With r2SCAN meta-GGA, we obtain for interstitial Na in α-quartz SiO2 (P3221) (net spin 1 μB at charge 0 and 0 μB at charge -1, in a metastable form at charge 0) (remark: one charge is never the lowest (negative U)) a ΔQ (0/-1) of 8.07 amu^½ Å and a peak atomic displacement for the 0/-1 charge-state pair of 0.61 angstrom.

With HISS, we obtain for a Rh dopant on a Si site in beta-trisilicon tetranitride (P6₃/m) (total magnetic moment 1 μB for q = -2 and 0 μB for q = -3, metastable configuration at q = -2) (remark: one charge is never the lowest (negative U); the spin is unsure) a ΔQ (-2/-3) of 8.20 amu^½ Å and a peak atomic displacement for the -2/-3 charge-state pair of 1.10 angstrom.

Calculations on a Mo interstitial in monoclinic hafnium dioxide (spin state with total moment 2 μB for defect charge +4 and 1 μB for defect charge +3) with DD-r²SCAN (remark: the spin is unsure; an unsure charge correction) yield a ΔQ (+4/+3) of 1.95 amu^½ Å and a peak atomic displacement for the +4/+3 charge-state pair of 0.08 angstrom.

With DD-r²SCAN, we obtain for Au on Si's site in diamond cubic Si (Fd-3m) (net spin 2 μB at charge +1 and 1 μB at charge 0) (remark: the spin is unsure) a ΔQ (+1/0) of 2.11 amu^½ Å and a peak atomic displacement for the +1/0 charge-state pair of 0.11 angstrom.

With HSE06 hybrid DFT, we obtain for a complex of a Si-site vacancy and a B dopant on a Si site in 4H-carborundum (both defect sites at hexagonal (h) Si positions, net magnetization 3 μB in charge state -2 and 2 μB in charge state -3, with charge state -3 in a metastable structure) (remark: the spin is unsure; the pair isn't bound at some charges) a ΔQ (-2/-3) of 0.75 amu^½ Å and a peak atomic displacement for the -2/-3 charge-state pair of 0.06 angstrom.

With HSE06 hybrid DFT, we obtain for a Te dopant on an O site in monoclinic zirconium oxide (P2₁/c) (4-fold Zr-coordinated O site, mean distance 2.21 Å, total magnetic moment 1 μB for q = +5 and 0 μB for q = +4, metastable configuration for q = +5) (remark: it has rearranged away from the named sites; one charge is never the lowest (negative U); an unsure charge correction) a ΔQ (+5/+4) of 3.07 amu^½ Å and a peak atomic displacement for the +5/+4 charge-state pair of 0.19 angstrom.

With HSE06 hybrid DFT, we obtain for a F interstitial in gallium(III) nitride (spin state with total moment 0 μB for defect charge +1 and 1 μB for defect charge 0) (remark: one charge is never the lowest (negative U)) a ΔQ (+1/0) of 5.01 amu^½ Å and a peak atomic displacement for the +1/0 charge-state pair of 0.83 angstrom.

With r2SCAN meta-GGA, we obtain for a Ru dopant on an Al site in α-aluminium oxide (R-3c) (total magnetic moment 2 μB for q = -3 and 1 μB for q = -4, metastable configuration at q = -3) (remark: one charge is never the lowest (negative U); an unsure charge correction) a ΔQ (-3/-4) of 9.26 amu^½ Å and a peak atomic displacement for the -3/-4 charge-state pair of 1.20 angstrom.